First-principles data

trigonal lithium hexathiohypodiphosphate [P-3m1], electrons in the conduction band / HSE06 + SOC / maximum power factor per unit relaxation time (PF/τ) at 300 K: 13 ×10¹⁰ W/(m K² s) / maximum power factor per unit relaxation time (PF/τ) at 600 K: 35 ×10¹⁰ W/(m K² s) / maximum power factor per unit relaxation time (PF/τ) at 900 K: 51 ×10¹⁰ W/(m K² s)
orthorhombic calcium titanate [Imma], electrons in the conduction band / HSE06 + SOC / maximum power factor per unit relaxation time (PF/τ) at 300 K: 22 ×10¹⁰ W/(m K² s) / maximum power factor per unit relaxation time (PF/τ) at 600 K: 63 ×10¹⁰ W/(m K² s) / maximum power factor per unit relaxation time (PF/τ) at 900 K: 100 ×10¹⁰ W/(m K² s)
triclinic BiZn2VO6 [P-1], hole carriers / r2SCAN + SOC / maximum power factor per unit relaxation time (PF/τ) at 300 K: 12 ×10¹⁰ W/(m K² s) / maximum power factor per unit relaxation time (PF/τ) at 600 K: 19 ×10¹⁰ W/(m K² s) / maximum power factor per unit relaxation time (PF/τ) at 900 K: 19 ×10¹⁰ W/(m K² s)
tetragonal Sr2CaPN [P4/mmm], hole carriers / r2SCAN + SOC (remark: The undoped crystal's own electrons and holes change the coefficient by 10 μV/K or more up to 10¹⁹ per cm³ at 900 K, and the second set's often at heavier doping and lower temperature too. Those values hang on the gap, and on giving electrons and holes the same relaxation time. r2SCAN usually makes a gap too narrow. HSE06 gives these bands a gap of 1.06 eV) / peak relaxation-time-normalized power factor at 600 K with S at least 100 μV K⁻¹ in absolute value: 19 ×10¹⁰ W/(m K² s)
smithsonite (ZnCO3) [R-3c], electrons / r2SCAN + SOC / maximum power factor per unit relaxation time (PF/τ) at 300 K: 7.2 ×10¹⁰ W/(m K² s) / maximum power factor per unit relaxation time (PF/τ) at 600 K: 19 ×10¹⁰ W/(m K² s) / maximum power factor per unit relaxation time (PF/τ) at 900 K: 35 ×10¹⁰ W/(m K² s)
cubic rubidium hexafluorotitanate, hole carriers / r2SCAN + SOC (remark: The holes are so heavy that they may hop rather than move in bands, which the calculation assumes) / maximum power factor per unit relaxation time (PF/τ) at 300 K: 14 ×10¹⁰ W/(m K² s) / maximum power factor per unit relaxation time (PF/τ) at 600 K: 11 ×10¹⁰ W/(m K² s) / maximum power factor per unit relaxation time (PF/τ) at 900 K: 9.2 ×10¹⁰ W/(m K² s)
Ba2PN3 [P-1], electrons / r2SCAN + SOC / maximum power factor per unit relaxation time (PF/τ) at 300 K: 9.6 ×10¹⁰ W/(m K² s) / maximum power factor per unit relaxation time (PF/τ) at 600 K: 28 ×10¹⁰ W/(m K² s) / maximum power factor per unit relaxation time (PF/τ) at 900 K: 48 ×10¹⁰ W/(m K² s)
orthorhombic strontium arsenide [Pnma], hole carriers / r2SCAN + SOC (remark: The undoped crystal's own electrons and holes change the coefficient by 10 μV/K or more up to 10¹⁸ per cm³ at 900 K, and the second set's often at heavier doping and lower temperature too. Those values hang on the gap, and on giving electrons and holes the same relaxation time. r2SCAN usually makes a gap too narrow. HSE06 gives these bands a gap of 1.38 eV) / peak relaxation-time-normalized power factor at 300 K with S at least 100 μV K⁻¹ in absolute value: 4.8 ×10¹⁰ W/(m K² s)
monoclinic Y2AgP2O [C2/m], electrons in the conduction band / r2SCAN + SOC (remark: The undoped crystal's own electrons and holes change the coefficient by 10 μV/K or more up to 10¹⁹ per cm³ at 300 K, up to 10²⁰ at 600 K and up to 10²⁰ at 900 K, and the second set's often at heavier doping and lower temperature too. Those values hang on the gap, and on giving electrons and holes the same relaxation time. r2SCAN usually makes a gap too narrow. HSE06 gives these bands a gap of 0.35 eV) / maximum power factor per unit relaxation time (PF/τ) at 300 K: 7.6 ×10¹⁰ W/(m K² s) / maximum power factor per unit relaxation time (PF/τ) at 600 K: 14 ×10¹⁰ W/(m K² s) / maximum power factor per unit relaxation time (PF/τ) at 900 K: 17 ×10¹⁰ W/(m K² s)
monoclinic C8H6Br2HgN4 [P21/c], hole carriers / r2SCAN + SOC / peak relaxation-time-normalized power factor at 300 K with S at least 100 μV K⁻¹ in absolute value: 11 ×10¹⁰ W/(m K² s)
rhombohedral ScIn(BO3)2 [R-3], electrons in the conduction band / HSE06 + SOC / peak relaxation-time-normalized power factor at 300 K with S at least 100 μV K⁻¹ in absolute value: 3.2 ×10¹⁰ W/(m K² s) / peak relaxation-time-normalized power factor at 600 K with S at least 100 μV K⁻¹ in absolute value: 12 ×10¹⁰ W/(m K² s)
orthorhombic CuScZrS4 [Imma], electrons in the conduction band / r2SCAN + SOC (remark: The undoped crystal's own electrons and holes change the coefficient by 10 μV/K or more up to 10¹⁸ per cm³ at 300 K, up to 10¹⁹ at 600 K and up to 10²⁰ at 900 K, and the second set's often at heavier doping and lower temperature too. Those values hang on the gap, and on giving electrons and holes the same relaxation time. r2SCAN usually makes a gap too narrow. HSE06 gives these bands a gap of 0.74 eV) / peak relaxation-time-normalized power factor at 300 K with S at least 100 μV K⁻¹ in absolute value: 1.5 ×10¹⁰ W/(m K² s) / peak relaxation-time-normalized power factor at 600 K with S at least 100 μV K⁻¹ in absolute value: 4.7 ×10¹⁰ W/(m K² s)
cubic Hf3GeO8 [P-43m], hole carriers / HSE06 + SOC / maximum power factor per unit relaxation time (PF/τ) at 300 K: 37 ×10¹⁰ W/(m K² s) / maximum power factor per unit relaxation time (PF/τ) at 600 K: 49 ×10¹⁰ W/(m K² s) / maximum power factor per unit relaxation time (PF/τ) at 900 K: 52 ×10¹⁰ W/(m K² s)
monoclinic BaBiO2(NO3) [Cm], electrons in the conduction band / HSE06 + SOC / maximum power factor per unit relaxation time (PF/τ) at 300 K: 6.3 ×10¹⁰ W/(m K² s) / maximum power factor per unit relaxation time (PF/τ) at 600 K: 8.4 ×10¹⁰ W/(m K² s) / maximum power factor per unit relaxation time (PF/τ) at 900 K: 7.6 ×10¹⁰ W/(m K² s)
half-Heusler HoPdBi, electrons in the conduction band / HSE06 / maximum power factor per unit relaxation time (PF/τ) at 300 K: 24 ×10¹⁰ W/(m K² s) / maximum power factor per unit relaxation time (PF/τ) at 600 K: 59 ×10¹⁰ W/(m K² s) / maximum power factor per unit relaxation time (PF/τ) at 900 K: 99 ×10¹⁰ W/(m K² s)
cubic ZnRh2Se4 [Fd-3m], hole carriers / HSE06 + SOC / maximum power factor per unit relaxation time (PF/τ) at 300 K: 16 ×10¹⁰ W/(m K² s) / maximum power factor per unit relaxation time (PF/τ) at 600 K: 30 ×10¹⁰ W/(m K² s) / maximum power factor per unit relaxation time (PF/τ) at 900 K: 33 ×10¹⁰ W/(m K² s)